Simulation summary

* Si_2O≡Si• dangling bond with added SH, near the HfSiO4/Si(001) interface, distance from interface 2 0.6 Å, within Si, underside (001) face adjoining HfSiO4: HSE06 (remark: one site in one model; the site was built around H, so may be tight; a lower structure may be missing; not checked against measurements) passivation reaction energy (negative if exothermic) exchanging atoms with orthorhombic S8 and H2 molecules (Fermi level at mid-gap of Si) -1.33 eV, passivation reaction energy ΔE_r (products minus reactants, H2S source, 1/2 H2 by-product, E_F at mid-gap of Si) -0.91 eV
* bare cubic TaN(100), distorted, surface N atom (bonded to 5 Ta, and to Si of the adsorbate; 0.6 Å below the adsorbate-free surface's top heavy atom) beside intact adsorbed SiH2(NHtBu)2, coverage 0.65 per nm²: r2SCAN ΔSCF on r2SCAN+rVV10 geometries (remark: its lab check passed, but had no case like this; the thin slab distorts; the surface is metastable, as it has a lower form; the slab is probably too thin, so it may be 0.4 eV off) BE(N 1s) relative to the Fermi edge with single-line experimental calibration 398.07 eV, N 1s core-level shift with respect to the substrate line -0.35 eV, N 1s BE shift from the substrate line (initial-state part only) -0.69 eV, core-hole screening contribution to the N 1s BE shift relative to the substrate signal 0.34 eV
* hexagonal pentatitanium trisilicide (No. 193), S_{i} migration, fastest direction: [001]: r2SCAN+rVV10 + harmonic transition-state theory on rescaled r2SCAN geometries and vibrations (remark: not checked against measurements; a lower path may have been missed) log₁₀[D(100 °C)/(m² s⁻¹)] -52.7, log₁₀[D(400 °C)/(m² s⁻¹)] -32.0, log₁₀[D(800 °C)/(m² s⁻¹)] -22.4, effective activation energy of diffusivity, −k_B d(ln D)/d(1/T), at 400 °C 3.43 eV, log10 of the diffusion pre-exponential factor D_0 (m²/s) at 400 °C -6.3
* amorphous SiO2 with 4.1 OH/nm², band of the skeletal bend at Si bonded to C and three O (mixed with the symmetric Si-O stretch of O bonded to two Si; the higher in wavenumber of 2 such; one mode per cell) at the reacting site after the step O-H* + SiPh(OMe)3 → O-SiPh(OMe)2* + MeOH, in-plane cell area of 1.5 nm²: r2SCAN+rVV10 (remark: not checked against measurements; one small patch, and a learned potential made the glass; the product may have lower forms; less sure, as it couples to atoms that were held) IR intensity per cell with the field normal to the surface 15 km/mol
* stack of 6 MoS2 monolayers in AbA BcB CaC BcB CaC BcB order, registry given bottom first, anions in caps: rev-vdW-DF2 with spin-orbit coupling (remark: not checked against measurements) projected weight of the highest-energy valence band state on layer 6 from the bottom 4 %, CB edge position (0.56 of the way from the zone centre to K) vs. top vacuum level -4.589 eV, wavefunction weight on layer 1 from the bottom at the conduction band edge E_c 15 %, wavefunction weight on layer 2 from the bottom at the conduction band edge E_c 24 %, wavefunction weight on layer 3 from the bottom at the conduction band edge E_c 22 %, wavefunction weight on layer 4 from the bottom at the conduction band edge E_c 24 %
* wurtzite gallium(III) nitride, substitutional iron on the gallium site paired with substitutional calcium on the gallium site, charge-state-specific ground-state geometry: HSE06 (remark: not checked against measurements) algebraically smallest eigenvalue of P_ij, the elastic dipole tensor, in the +1 charge state with E_F at the valence-band edge (positive if the crystal expands) 8.8 eV, median eigenvalue of P_ij for q = +1 and E_F = E_v (positive = lattice expansion) 16.3 eV, largest elastic dipole eigenvalue at charge +1, Fermi energy at the valence-band maximum (positive if the lattice expands) 17.5 eV
* β-Si3N4(0001) with NH2 and NH coverages of 6.0 and 6.0 nm⁻², band of the antisymmetric deformation of CH3 bonded to C (mixed with the scissor of CH2 bonded to two C; 3 modes per cell) at the reacting site after the step N-H* + Si(nPr)(OMe)3 → N-Si(nPr)(OMe)2* + MeOH, in-plane cell area of 1.5 nm²: r2SCAN+rVV10 (remark: the product may have lower forms) share of the assigned vibration in the band 54 %
* wurtzite aluminium nitride (No. 186), substitutional lithium on the aluminum site paired with substitutional carbon on the nitrogen site, charge 0, spin 1/2, about Cs symmetry, nucleus: N with 4 Al at 1.86 to 1.88 Å, 2.79 Å from the atom with the most spin, mean of 2 alike: r2SCAN on HSE06 geometries (remark: this charge is never the stable one) ¹⁴N NQCC 0.52 MHz, spin density integrated over the atom's Voronoi cell 0.028 electrons
* (CH3)3CNH2* + O* → (CH3)3CNH* + OH* on Mo(110) (10.7 O/nm² precoverage), in-plane cell area 1.12 nm²: rev-vdW-DF2 (remark: the layer has a lower arrangement that the search missed; the layer rearranges into a higher form than its reference, and a lower one may exist) N-H bond length in the transition state (breaking bond) 1.47 Å, length of the forming H-O bond in the transition state 1.12 Å, ν‡ (magnitude of the imaginary frequency, fixed slab) 969 cm-1, q_Bader(ads) at the TS -0.95 e, ZPE correction to the forward barrier -0.16 eV
* hydrolytic cleavage in water of the silicon–bromine bond on a halogen-etched silicon surface modeled as a Si(SiH3)3–Br cluster, model with 2 extra explicit waters, reacting associatively in pure water: PBE0-D3(BJ)/SMD//B3LYP-D4 (remark: this method missed its lab check; rough, as its top isn't a saddle) free energy of activation ΔG_act (25 °C, max. rise from reactants or any prior minimum) 26.9 kJ/mol, lg(k/s⁻¹) per bond from Eyring theory in pure H2O at 25 °C 8.1
* the aqueous equilibrium [V(H2O)6]³⁺ + C3H2O4²⁻ ⇌ [V(C3H2O4)(H2O)4]⁺ + 2 H2O, ligand, in any protonation state: malonate: ωB97M-V/C-PCM//B3LYP-D4 with no outer waters (remark: the same calculation in ωB97M-V/SMD missed its lab check) binding constant expressed as log10 K at 25 °C 39.3
* N on Si's site near the interface of pseudomorphic Si0.75Ge0.25 on Si(001), 3.1 Å into the Si0.75Ge0.25 from interface 1, at a site bonded to 4 Si: HSE06 (remark: one site in one model; this method missed its lab check) ε(+1/0) − E_VBM, Si0.75Ge0.25 0.10 eV, conduction band minimum of Si0.75Ge0.25 minus the (+1/0) charge transition level 0.81 eV, +1/0 CTL with respect to the VBM of Si 0.36 eV, (+1/0) charge transition level below the CBM of Si 0.76 eV, ε(0/-1) − E_VBM, Si0.75Ge0.25 0.59 eV, conduction band minimum of Si0.75Ge0.25 minus the (0/-1) charge transition level 0.32 eV
* gaseous BI2, name: boron diiodide: binary-encounter-Bethe (BEB) theory on Hartree-Fock orbitals with an ωB97M-V threshold (remark: this method missed its lab check) maximum total EI cross section 12.3 Å²
* bilayer of GaSe-type Ga2SSe (Se-Ga-Ga-S from the bottom) on ZrS2 in AbC AccA stacking, site order bottom to top, uppercase = anion, coherently strained layers: HSE06 on r2SCAN+rVV10 geometries (remark: not checked against measurements) computed band-gap energy 1.3 eV
* GeSe2 (amorphous), one Kr atom, at the limiting aperture of a single model cell, centered 2 Å from the closest atom of the undeformed glass, with a nearest contact of 3.25 Å from diffusant Kr to network Se: PBE0-D3(BJ) on r2SCAN+rVV10 geometries (remark: not checked against measurements; a learned potential made the glass; one of the path's saddles is unconfirmed, so the barrier may be too low) activation energy for permeation, from the gas phase to the top of the easiest path through the glass 0.87 eV, overall diffusion barrier along the optimal minimum-energy path (MEP) through the glass, referenced to the lowest-energy site 1.07 eV
* alpha-aluminium oxide, substitutional lanthanum on the aluminum site paired with substitutional carbon on the oxygen site, charge -1, spin 1/2, about C1 symmetry, nucleus: Al with 5 O at 1.89 to 2.04 Å and 1 C at 1.96 Å, 1.96 Å from the atom with the most spin: DD-PBE0 on HSE06 geometries ²⁷Al quadrupolar coupling constant -14.1 MHz, spin density integrated over the atom's Voronoi cell 0.005 electrons
* amorphous In-Ga-Zn oxide (In:Ga:Zn = 5:1:6), Zn atom (bonded to 5 O; 3.20 Å from the defect) at an O vacancy with one H 2.4 Å away (charge -1; as H on metal; the missing O was bonded to 1 In and 2 Zn; the metals nearest to the vacant site are Zn at 1.5 Å, Zn at 1.6 Å, In at 2.4 Å, Zn at 2.8 Å and Zn at 2.9 Å): HSE06 on r2SCAN geometries (remark: such values missed their lab check; a learned potential made the glass; it may ionize in a larger cell; metals trap two of the electrons, and in HSE06 such forms are almost never as stable as charge +1) C_Q(⁶⁷Zn) 13.9 MHz
* CH3N(CH3)CH2CHNCH3(ads) → CH3N(CH3)CH2CHNCH2(ads) + H(ads) on Al-terminated NiAl(100): harmonic transition-state theory on optB88-vdW//rev-vdW-DF2 (remark: the same calculation in rev-vdW-DF2 missed its lab check on barriers) 200 °C forward rate constant, log10(k/s⁻¹) 7.1, 300 °C forward rate constant, log10(k/s⁻¹) 8.2, 400 °C forward rate constant, log10(k/s⁻¹) 8.9, 300 °C reverse rate constant per site at unit coverages, log10(k/s⁻¹) 6.1, log10 of the reaction probability per incident gas molecule at 300 °C 0.0
* amorphous In-Ga-Zn-O (In:Ga:Zn = 2:3:1), hydroxyl's H at an O vacancy holding two H (charge +2): HSE06 on r2SCAN geometries (remark: such values missed their lab check, which had only other elements; a learned potential made the glass; some sites include a lasting rearrangement of the glass) absolute ²H quadrupole coupling constant C_Q, averaged over 8 sites 0.265 MHz, ²H quadrupole coupling e²qQ/h (C_Q), smallest magnitude among 8 sites 0.217 MHz, ²H nuclear quadrupole coupling constant C_Q (absolute value, maximum over 8 sites) 0.290 MHz, site-to-site variation in the absolute ²H quadrupole coupling constant C_Q (1σ, 8 sites) 0.026 MHz
* a-GaZnO (Ga:Zn = 1:1), O atom (bonded to 3 Ga at 1.85 to 1.91 Å), pristine structure from quench run 7: r2SCAN (remark: such values missed their lab check; a learned potential made the glass) oxygen-17 quadrupolar coupling C_Q 5.57 MHz, quadrupolar asymmetry 0.11
* polar orthorhombic (Pca21) Hf0.5Zr0.5O2 with Sr on 6.25% of the cation sites and compensating vacancies on 3.12% of the O sites, (111) film at 0% biaxial strain, one quasi-random Hf15Zr15Sr2O62 cell, lowest unconstrained path found for polarization reversal in 32 formula units: LDA (remark: not checked against measurements) switching barrier E_b 24.5 meV per formula unit
* tetragonal titanium trialuminide (No. 139), isolated [100] nanowire with a diameter of 1.29 nm, made, D022, Al24Ti8 per repeat unit, i.e. 32 atoms: r2SCAN (remark: magnetic here, unlike the bulk, perhaps spuriously) largest local magnetic moment on any atom 1.64 Bohr magnetons, algebraically smallest magnetic moment on any atom (largest moment defined as positive) -0.27 Bohr magnetons, sum of local magnetic moments per 32-atom cell 4.58 Bohr magnetons
* unsupported 6-cation-layer ZrO2 (001) slab cleaved from the monoclinic P21/c phase, 2×1 cell, bare, doped with 1 N for O and 1 F for O per 54 Å² cell, dopants in the outermost cation layer: r2SCAN on r2SCAN+rVV10 geometries (remark: not checked against measurements) energy of solution of N from HF and NH3, releasing H2O 1.034 eV per N, dopant-induced shift in the vacuum-level step ΔE_vac (dopant side minus far side) -0.29 eV
* antipolar orthorhombic (Pbca) Hf0.5Zr0.5O2 with Er on 6.25% of the cation sites and compensating vacancies on 1.56% of the O sites, clamped to the polar phase's (111) plane at 0% biaxial strain, in its own lowest orientation, one quasi-random Hf15Zr15Er2O63 cell: r2SCAN+rVV10 cell volume normalized per cation site 33.65 Å3, σ_in-plane, mean (+ tensile, − compressive) 0.5 GPa